When an In atom (with a share of the trapped electrons; neighbours O at 2.10, 2.10 and 2.34 Å; H at 2.39 Å; nearest metal In at 2.78 Å; 1.41 Å from the defect) at an O vacancy holding one H (charge -1; as H on metal; the missing O was bonded to 2 In and 1 Zn; nearest metals In at 1.4 Å, In at 2.0 Å, Zn at 3.1 Å, Zn at 3.2 Å and In at 3.7 Å) in amorphous oxide of In and Zn in the atomic ratio 2:1 is calculated with r2SCAN meta-GGA (remark: a learned potential made the glass; metals trap two of the electrons, and in HSE06 such forms are almost never as stable as charge +1; includes a lasting rearrangement of the glass), the gain of s electrons in the atom's sphere (relative to the same atom without the defect) is 0.14.
When an In atom (with a share of the trapped electrons; neighbours O at 2.12, 2.18, 2.20 and 2.32 Å; nearest metal Ga at 2.68 Å; 2.12 Å from the defect) at an O vacancy (charge 0; the missing O was bonded to 2 In, 1 Ga and 1 Zn; nearest metals Ga at 1.5 Å, In at 2.1 Å, In at 2.6 Å, Zn at 2.9 Å and Zn at 3.0 Å) in amorphous mixed oxide of indium, gallium and zinc in the atomic proportions 3:2:1 is calculated with r2SCAN meta-GGA (remark: a learned potential made the glass), the gain of s electrons in the atom's sphere (relative to the same atom without the defect) is 0.09.